{"compound": "Ta5Nb4Pd2", "space_group": "C2/m, no. 12", "method": "r2SCAN", "lightness in the CIE L*a*b* color space": 83, "CIE 1976 a* coordinate": 0.00, "colour coordinate b*": 4, "chroma in the CIE L*a*b* colour space": 4}
{"compound": "Ta2Co2Rh", "space_group": "P4/mbm, no. 127", "method": "r2SCAN", "lightness in the CIE L*a*b* color space": 77, "CIE 1976 a* coordinate": 3, "colour coordinate b*": 0.00, "chroma in the CIE L*a*b* colour space": 3}
{"compound": "Ni8Au", "space_group": "I4/mmm", "method": "r2SCAN", "lightness in the CIE L*a*b* color space": 87, "CIE 1976 a* coordinate": 1, "colour coordinate b*": 5, "chroma in the CIE L*a*b* colour space": 5}
{"compound": "Ca5Cu2Ag", "space_group": "I4/mcm, no. 140", "method": "r2SCAN", "lightness in the CIE L*a*b* color space": 87, "CIE 1976 a* coordinate": 0.00, "colour coordinate b*": 6, "chroma in the CIE L*a*b* colour space": 6}
{"compound": "Ti3MoAl", "space_group": "Cmcm, no. 63", "method": "r2SCAN", "lightness in the CIE L*a*b* color space": 81, "CIE 1976 a* coordinate": -1, "colour coordinate b*": 5, "chroma in the CIE L*a*b* colour space": 5}
{"compound": "IrZn3", "space_group": "Pmmn, no. 59", "method": "r2SCAN", "lightness in the CIE L*a*b* color space": 80, "CIE 1976 a* coordinate": 0.00, "colour coordinate b*": 5, "chroma in the CIE L*a*b* colour space": 5}
{"compound": "Sr2Au6Si3", "space_group": "P-62m, no. 189", "method": "r2SCAN", "lightness in the CIE L*a*b* color space": 78, "CIE 1976 a* coordinate": 1, "colour coordinate b*": 8, "chroma in the CIE L*a*b* colour space": 8}
{"compound": "MgW4Ir5", "space_group": "P4/mmm, no. 123", "method": "r2SCAN", "lightness in the CIE L*a*b* color space": 81, "CIE 1976 a* coordinate": -1, "colour coordinate b*": 1, "chroma in the CIE L*a*b* colour space": 1}
{"compound": "MgHf2Zn6", "space_group": "P6/mmm, no. 191", "method": "r2SCAN", "lightness in the CIE L*a*b* color space": 80, "CIE 1976 a* coordinate": 0.00, "colour coordinate b*": 3, "chroma in the CIE L*a*b* colour space": 3}
{"compound": "Ti3Rh4Zn", "space_group": "P4/mmm", "method": "r2SCAN", "lightness in the CIE L*a*b* color space": 74, "CIE 1976 a* coordinate": 1, "colour coordinate b*": -4, "chroma in the CIE L*a*b* colour space": 4}
{"compound": "Hf2ZrIr2CuAl3", "space_group": "Amm2, no. 38", "method": "r2SCAN", "lightness in the CIE L*a*b* color space": 79, "CIE 1976 a* coordinate": 2, "colour coordinate b*": 1, "chroma in the CIE L*a*b* colour space": 2}
{"compound": "LiB", "space_group": "P63/mmc", "method": "r2SCAN", "lightness in the CIE L*a*b* color space": 69, "CIE 1976 a* coordinate": 7, "colour coordinate b*": 5, "chroma in the CIE L*a*b* colour space": 9}